Computed values

* CuBaO$_{2}$ (Cmcm, No. 63): DFT-PBEsol N(E) within ~0.2 eV of E$_{F}$ 0.170 states/eV per atom
* Ga2AlBSb4 (P3m1), +2% biaxial strain in the (0001) plane: BLYP N(E) within ~0.2 eV of E$_{F}$ 0.068 states/eV per atom, energy difference ΔE with respect to the unstrained lattice 7.164 meV atom⁻¹, average of the two in-plane principal stresses (tension taken as positive) 1.903 GPa
* InPdAu$_{4}$ (C2/m, No. 12): WC N(E) within ~0.2 eV of E$_{F}$ 0.333 states/eV per atom
* FeRh$_{2}$Sb (I4/mmm, No. 139): DFT (r2SCAN) N(E) within ~0.2 eV of E$_{F}$ 0.531 states/eV per atom, mean Fermi velocity ⟨v$_{F}$⟩ 4.210 10⁵ m/s, spin polarisation near the Fermi level -42.62 %, largest local magnetic moment (spin contribution) 3.223 Bohr magnetons
* ZrTiTe4 (C2/m), +2.4% uniaxial strain along [100]: r²SCAN+D3(BJ) N(E) within ~0.2 eV of E$_{F}$ 0.308 states/eV per atom, energy difference ΔE with respect to the unstrained lattice 1.525 meV atom⁻¹, σ (uniaxial, tension positive) 0.620 GPa
* In$_{4}$CuRh$_{3}$ (P4/mmm, No. 123): DFT-PBEsol N(E) within ~0.2 eV of E$_{F}$ 0.402 states/eV per atom, Hill-averaged shear modulus G$_{H}$ 50.15 GPa, Young's modulus (Voigt–Reuss–Hill average) 135.6 GPa, C$_{11}$ 189.7 GPa, C$_{12}$ 137.9 GPa, C$_{13}$ 132.1 GPa
* Bi$_{2}$Ni$_{2}$YMg (P-3m1, No. 164): DFT-PBEsol N(E) within ~0.2 eV of E$_{F}$ 0.422 states/eV per atom, Hill-averaged shear modulus G$_{H}$ 30.25 GPa, Young's modulus (Voigt–Reuss–Hill average) 81.22 GPa, C$_{11}$ 147.0 GPa, C$_{12}$ 83.11 GPa, C$_{13}$ 55.83 GPa
* BaZnCu (P-6m2), on the lattice of BaAuCu: DFT (LDA) N(E) within ~0.2 eV of E$_{F}$ 0.636 states/eV per atom, mean Fermi velocity ⟨v$_{F}$⟩ 5.602 10⁵ m/s
* Mo$_{4}$TaN$_{5}$ (Amm2, No. 38): OFR2 N(E) within ~0.2 eV of E$_{F}$ 0.490 states/eV per atom
* AuZr$_{6}$P$_{2}$ (P-62m, No. 189): WC N(E) within ~0.2 eV of E$_{F}$ 0.765 states/eV per atom
* D019 SnTi$_{3}$ (P6$_{3}$/mmc, No. 194): GAM N(E) within ~0.2 eV of E$_{F}$ 1.107 states/eV per atom
* TiTaN$_{2}$ (Pmn2$_{1}$, No. 31): DFT-PBEsol N(E) within ~0.2 eV of E$_{F}$ 0.525 states/eV per atom, Hill-averaged shear modulus G$_{H}$ 62.68 GPa, Young's modulus (Voigt–Reuss–Hill average) 172.2 GPa, ν (Hill average) 0.374, v$_{L}$ (polycrystal) 6.008 km/s, aggregate shear-wave velocity V$_{S}$ 2.698 km/s
* LaAgGa2Al (I-4m2): hybrid DFT (HSE06) N(E) within ~0.2 eV of E$_{F}$ 0.201 states/eV per atom, Hill-averaged shear modulus G$_{H}$ 53.37 GPa, Young's modulus (Voigt–Reuss–Hill average) 131.2 GPa, C$_{11}$ 139.6 GPa, C$_{12}$ 42.04 GPa, C$_{13}$ 53.91 GPa
* Al$_{5}$N$_{3}$As$_{2}$ (R3m, No. 160): DFT (r2SCAN) (remark: doubtful: this method may have relaxed the cell to another structure than the given one) N(E) within ~0.2 eV of E$_{F}$ 0.147 states/eV per atom
* CuGePSe (R3m, No. 160): DFT-PBEsol N(E) within ~0.2 eV of E$_{F}$ 0.179 states/eV per atom, mean Fermi velocity ⟨v$_{F}$⟩ 4.164 10⁵ m/s
* Nb2 Si4 Ti1 W1 (Pmm2): DFT-PBEsol N(E) within ~0.2 eV of E$_{F}$ 0.495 states/eV per atom, Hill-averaged shear modulus G$_{H}$ 53.76 GPa, Young's modulus (Voigt–Reuss–Hill average) 146.6 GPa, ν (Hill average) 0.364, v$_{L}$ (polycrystal) 5.870 km/s, aggregate shear-wave velocity V$_{S}$ 2.717 km/s